First-principles data

With harmonic transition-state theory on RPBE//rev-vdW-DF2, we obtain for SiH4* dissociation to SiH3* + H* on Si/Mo(110) with 10.7 Si atoms/nm² (1.12 nm² cell) a log10 of the backward rate constant in s⁻¹ (300 °C, per site at unit coverages) of 2.0 and a log10 of the reaction probability per collision from the gas (300 °C) of -5.9.

With harmonic transition-state theory on optB88-vdW//rev-vdW-DF2, we obtain for the reaction B2* → 2 B* on Si-terminated C54-TiSi2(111) (remark: the same calculation in rev-vdW-DF2 missed its lab check on barriers; the surface itself rearranges; the saddle has no imaginary mode on a rigid slab; the barrier may be too low, as DFT didn't follow the whole path) a log10 of the backward rate constant in s⁻¹ (300 °C, per site at unit coverages) of 1.7.

With harmonic transition-state theory on rev-vdW-DF2, we obtain for the decomposition of surface-bound SiH3F to surface-bound SiH2F and hydrogen adatom on Ru(0001) (remark: this method missed its lab check on barriers; it probably has a faster way to split; no saddle, as the path falls straight to the products; a reactant or product has no intact minimum; further bonds break past the saddle) a log10 of the backward rate constant in s⁻¹ (300 °C, per site at unit coverages) of 12.4.

Calculations on HN(CH3)2* dissociation to N(CH3)2* + H* over Si-precovered, Si-terminated tetragonal MoSi2(112) (14.5 adatoms/nm²) (1.24 nm² cell) with harmonic transition-state theory on rev-vdW-DF2 (remark: this method missed its lab check on clean surfaces' barriers; the layer is metastable) yield a log10 of the backward rate constant in s⁻¹ (300 °C, per site at unit coverages) of 1.0 and a log10 of the reaction probability per collision from the gas (300 °C) of 0.0.

Calculations on the reaction Al(CH3)3F* → Al(CH3)3* + F* on Rh(111) with harmonic transition-state theory on rev-vdW-DF2 (remark: this method missed its lab check on barriers; only an estimate, as no saddle converged) yield a log10 of the backward rate constant in s⁻¹ (300 °C, per site at unit coverages) of 11.5.